gas-phase dissociation SnHEt3⁻ → SnEt3⁻ + H by ωB97M-V//ωB97X-D3(BJ) (remark: not checked against measurements; the ion is at best metastable) -> dissociation energy at 0 K 0.91 eV